Simulation summary

Crystal & Case & Functional & PKA displacement magnitude Δr(t = 80.47 fs) [Å] & PKA displacement magnitude Δr(t = 115.93 fs) [Å] & PKA displacement magnitude Δr(t = 175.35 fs) [Å] & PKA displacement magnitude Δr(t = 265.35 fs) [Å] & PKA displacement magnitude Δr(t = 392.85 fs) [Å] & PKA displacement magnitude Δr(t = 587.85 fs) [Å] \\
\hline
antimony telluride & tellurium recoil atom, tetradymite structure, bonded to 6 Sb, 140-atom cell at 0 K, at r2SCAN+rVV10's lattice, kicked along [-0.35 1 -0.65 0.03], 36° from pointing at a bonded neighbour, on a line that passes 0.9 Å from the Te atom 4.2 Å ahead, one trajectory after a recoil of 10.9 eV & r2SCAN molecular dynamics & 2.14 & 2.24 & 2.10 & 1.59 & 0.60 & 0.34 \\